{"compound": "bare TiN(100) surface", "system": "reaction MoCp2H2 → MoH2(C5H5)* + C5H5* (MoCp2H2 = bis(cyclopentadienyl)dihydridomolybdenum) at a full inhibitor layer of bis(dimethylamino)dimethylsilane (bound by SiMe2(NMe2)2 → SiC4H12N* + C2H6N*; 1.1 per nm²), less one molecule per cell,, lateral cell area: 1.78 nm²", "method": "optB88-vdW//r2SCAN+rVV10", "remark": "not checked against measurements", "adsorbed-product state energy with respect to the isolated reactants [eV]": -2.26}
{"compound": "β-Si3N4(0001) surface with 6.0 NH2 groups and 6.0 NH groups per nm²", "system": "etch step (*N)2(*NH)SiF + PF5(g) → (*N)2SiF2···*NH(PF4) (PF5 adding across the Si-N back bond (to *NH)), periodic slab with a lateral area of 1.50 nm²", "method": "rev-vdW-DF2//r2SCAN+rVV10", "remark": "not checked against measurements; other bonds change too", "relative energy of the product (separated reactants = 0) [eV]": 3.54}
{"compound": "the reaction CH3O* → CH3* + O* on Al/Ni-terminated NiAl(110)", "method": "RPBE//rev-vdW-DF2", "remark": "not checked against measurements", "ΔrE for separately adsorbed species [eV]": -0.08}
{"compound": "(3 NH2 + 1 NH3) per 4 top Al atoms on AlN(0001)", "system": "reaction Mo(cht)(CO)3 → Mo(cht)(CO)2* + CO (Mo(cht)(CO)3 = tricarbonyl(cycloheptatriene)molybdenum), lateral cell area: 1.00 nm²", "method": "ωB97M-V//r2SCAN+rVV10", "remark": "not checked against measurements; the polar slab has an unscreened field", "adsorbed-product state energy with respect to the isolated reactants [eV]": 0.19, "ΔE_rxn (separated reactants → separated products) [eV]": 0.41, "energy of desorption of the volatile product [eV]": 0.22}
{"compound": "CH3CH2C* → CH3CHC* + H* on Ru(0001)", "method": "r2SCAN+rVV10//rev-vdW-DF2", "remark": "not checked against measurements", "ΔrE for separately adsorbed species [eV]": -0.27}
{"compound": "Ge(100)-(2×1), with one H on each dimer atom", "system": "reaction GeCl4 → GeCl3* + Cl*, 1.28 nm² cell", "method": "optB88-vdW//r2SCAN+rVV10", "remark": "not checked against measurements", "adsorbed-product state energy with respect to the isolated reactants [eV]": -0.95}
{"compound": "reaction Co(CO)* → Co* + CO* on Si-terminated CoSi2(111) precovered with 8.1 O per nm²", "system": "simulation cell of 1.12 nm² in the surface plane", "method": "optB88-vdW//rev-vdW-DF2", "remark": "this method puts whole depositions too far uphill; the surface itself rearranges; the layer rearranges into a lower form than its reference; an adsorbed state may be short-lived; the layer has a lower arrangement that the search missed; the search may have missed a lower arrangement of the layer; may include a further rebuilding of the surface", "ΔrE for separately adsorbed species [eV]": -0.29}
{"compound": "CCCCHO* → CCCCO* + H* on Mo(110)", "method": "optB88-vdW//rev-vdW-DF2", "remark": "not checked against measurements", "ΔrE for separately adsorbed species [eV]": 0.40}
{"compound": "a-SiO2 (4.1 OH/nm²)", "system": "reaction C2F3O2* + H* → CF3COOH at a full inhibitor layer of CF3COOH (bound by CF3COOH + OH* → C2O2F3* + H2O; 3.4 per nm²), lateral cell area: 1.45 nm²", "method": "optB88-vdW//r2SCAN+rVV10", "remark": "r2SCAN+rVV10 missed its lab check on layers' densities and losses; one patch of a glass that a learned potential made; the slab has a lower form", "ΔEr (gaseous product desorbed) [eV]": 1.31}
{"compound": "clean Cu(111) surface", "system": "reaction Hf(NMe2)4 → Hf(NMe2)3* + NMe2* (Hf(NMe2)4 = tetrakis(dimethylamido)hafnium) at a full inhibitor layer of iodoethane (bound by EtI → C2H5* + I*; 2.7 per nm²), lateral cell area: 1.48 nm²", "method": "rev-vdW-DF2//r2SCAN+rVV10", "remark": "not checked against measurements; the inhibitors move aside, over an unknown barrier", "adsorbed-product state energy with respect to the isolated reactants [eV]": 0.29}
{"compound": "Si0.5Ge0.5(100)-(2×1), with one H on each dimer atom", "system": "reaction Ge-H* + PH3 → Ge-PH2* + H2, 1.22 nm² cell", "method": "ωB97M-V//r2SCAN+rVV10", "remark": "not checked against measurements; one random arrangement of the alloy", "adsorbed-product state energy with respect to the isolated reactants [eV]": -0.29, "ΔE_rxn (separated reactants → separated products) [eV]": -0.24, "energy of desorption of the volatile product [eV]": 0.05}
{"compound": "Cl-terminated Si(100)-(2×1), one Cl per dimer atom", "system": "etch step (*Ge)SiCl3 → *GeCl + SiCl2(g) (SiCl2 leaving; once the site has reacted with 2 Cl2; Ge in place of two of the site's Si neighbours), lateral cell area of 1.18 nm²", "method": "rev-vdW-DF2//r2SCAN+rVV10", "remark": "not checked against measurements; includes the strain of a crowded layer", "surface reaction energy before product desorption [eV]": 0.76}
{"compound": "reaction Mo((CH3)3CN)* → Mo* + (CH3)3CN* on Si-terminated tetragonal MoSi2(112)", "method": "RPBE//rev-vdW-DF2", "remark": "this method puts whole depositions too far uphill", "ΔrE for separately adsorbed species [eV]": 0.63}
{"compound": "SiBCN glass (H atomic fraction 8%, model stoichiometry Si28B24N54C8H10)", "system": "reaction Si-C + H2O → Si-OH + H-C of one molecule with one Si-C bond, for one representative 1.9 Å Si–C bond, attacked Si coordinated by 2 N and 2 C, leaving C by 2 B and 2 Si, at 95°, 115° and 130° to the breaking bond", "method": "r2SCAN on r2SCAN+rVV10 geometries", "remark": "the same calculation in r2SCAN+rVV10 missed its lab check on reaction energies; the glass is a bond-switching model; other bonds change too; this glass's gap and easiest reactions may be those of defects; the attacked bond doesn't fully break", "E(product) − E(empty glass) − E(free molecule) [eV]": 1.86}
{"compound": "a-SiCN:H (21 at.% H, Si46N32C26H28)", "system": "reaction Si-C + NH3 → Si-NH2 + H-C of one molecule with one Si-C bond, attack at Si with 2 N and 2 C nearest neighbors, breaking a typical 1.91 Å bond to C, which has 4 Si neighbors and bond angles of 98°, 118° and 137° with that bond", "method": "PBE0-D3(BJ) on r2SCAN+rVV10 geometries", "remark": "the same calculation in r2SCAN+rVV10 missed its lab check on reaction energies; the glass is a bond-switching model; other bonds change too; this glass's gap and easiest reactions may be those of defects", "E(product) − E(empty glass) − E(free molecule) [eV]": 0.72}
{"compound": "a-HfO2 (6.7 OH/nm²)", "system": "reaction [C4H9O3P]H* + Hf(NMe2)4 → [C4H9O3P]Hf(NMe2)3* + HNMe2 (Hf(NMe2)4 = tetrakis(dimethylamido)hafnium) at a full inhibitor layer of butylphosphonic acid (bound by BuPO3H2 + OH* → PC4H10O3* + H2O; 3.3 per nm²), less one molecule per cell,, lateral cell area: 1.19 nm²", "method": "r2SCAN+rVV10", "remark": "not checked against measurements; one patch of a glass that a learned potential made", "adsorbed-product state energy with respect to the isolated reactants [eV]": -2.03, "ΔE_rxn (separated reactants → separated products) [eV]": -1.02}
{"compound": "H loss from CNH2* to give CNH* and H* on the N-terminated (10-11) facet of epsilon-TaN", "method": "RPBE//rev-vdW-DF2", "remark": "not checked against measurements", "ΔrE for separately adsorbed species [eV]": -0.52}
{"compound": "clean W(110) surface", "system": "reaction [C2H3O2]* + Mo(C6H6)2 → [C2H3O2]Mo(C6H6)* + C6H6 at a full inhibitor layer of acetic acid (bound by AcOH → C2H3O2* + ½ H2; 7.4 per nm²), lateral cell area: 1.48 nm²", "method": "rev-vdW-DF2//r2SCAN+rVV10", "remark": "not checked against measurements; a structure isn't fully relaxed", "adsorbed-product state energy with respect to the isolated reactants [eV]": 1.03, "ΔE_rxn (separated reactants → separated products) [eV]": 1.38}
{"compound": "a-Al2SiO5", "system": "reaction Si-O + HF → Si-F + H-O of one molecule with one Si-O bond, one site selected for a low-lying product, d(Si–O) = 1.61 Å, ∠Si–O–Al = 155°, attacked Si with 4 O neighbors, leaving O with 1 Si and 1 Al", "method": "rev-vdW-DF2 on r2SCAN+rVV10 geometries", "remark": "the same calculation in r2SCAN+rVV10 missed its lab check on reaction energies; a learned potential made the glass; other bonds change too; the search is unsure in glasses with a metal; the molecule splits at another bond first", "E(product) − E(empty glass) − E(free molecule) [eV]": -0.97}
{"compound": "CH3CH2CH3* → CH3CH2CH2* + H* on Ni(111)", "method": "r2SCAN+rVV10//rev-vdW-DF2", "remark": "not checked against measurements", "ΔrE for separately adsorbed species [eV]": 0.01}
{"compound": "reaction N2* → 2 N* on Si-terminated C49-TiSi2(021) (axes a < c < b)", "method": "r2SCAN+rVV10//rev-vdW-DF2", "remark": "not checked against measurements", "ΔrE for separately adsorbed species [eV]": -2.51}
{"compound": "loss of one H atom from adsorbed CNH to the surface, forming CN* and H*, on Si-terminated WSi2(112) in the tetragonal phase", "method": "rev-vdW-DF2", "remark": "not checked against measurements; the surface itself rearranges", "ΔrE for separately adsorbed species [eV]": -0.20}
{"compound": "Ir(CH2CHCH2)* + O* → Ir* + CH2CH(CH2)O* on Ir(211)", "method": "optB88-vdW//rev-vdW-DF2", "remark": "this method puts whole depositions too far uphill", "ΔrE for separately adsorbed species [eV]": 1.23}
{"compound": "decomposition of chemisorbed or physisorbed Al(CH3)3Cl to surface-bound Al(CH3)3 and Cl on Al/Rh-terminated RhAl(110)", "method": "r2SCAN+rVV10//rev-vdW-DF2", "remark": "this method puts whole depositions too far uphill; a pose with a barely broken bond is lower", "ΔrE for separately adsorbed species [eV]": -0.49}